| formula | space group | theory | result |
|---|---|---|---|
| triclinic AgRuBrCl$_6$ | P1 | r²SCAN+rVV10 | electron effective mass at 22° from the normal to the ac plane 1.2 m0; electron effective mass at 11° from the a axis 3.1 m0; effective mass of electrons at an angle of 14° to the normal of the ab plane 7.5 m0 |
| monoclinic KLiCdO$_2$ | C2/m | r²SCAN | electron effective mass along the b axis 0.36 m0; electron mass in a direction 15° away from the perpendicular to the b–c plane 0.41 m0; electron effective mass in a direction tilted 15 degrees from the c axis 0.56 m0 |
| M'-type yttrium tantalate | - | r²SCAN | electron effective mass in a direction tilted 35 degrees from the c axis 1.2 m0; electron mass in a direction 35° away from the perpendicular to the b–c plane 2.4 m0; electron effective mass along the b axis 2.6 m0 |
| monoclinic CaZnIrO$_5$ | C2/c | r²SCAN | electron effective mass in a direction tilted 4 degrees from the c axis 0.98 m0; electron effective mass along the b axis 3.7 m0; electron mass in a direction 4° away from the perpendicular to the b–c plane 6.0 m0 |
| orthorhombic RbAgThSe$_3$ | Cmcm | r²SCAN+rVV10 | electron effective mass along [100] 0.67 m0; electron effective mass along the b axis 1.3 m0; c-axis electron effective mass 2.8 m0 |
| InCrO4F | C2/m | r²SCAN | electron effective mass along the b axis 1.9 m0; m$_e$* (⊥ bc) 5.3 m0; c-axis electron effective mass 10 m0 |
| orthorhombic osmium disilicide | Cmce | r²SCAN | electron effective mass along the b axis 0.40 m0; electron effective mass along [100] 0.46 m0; c-axis electron effective mass 0.82 m0 |
| tetragonal Ba$_2$InWO$_6$ | I4/mmm | r²SCAN+U | m$_e$* in the ab plane 3.1 m0; c-axis electron effective mass 1.9 m0 |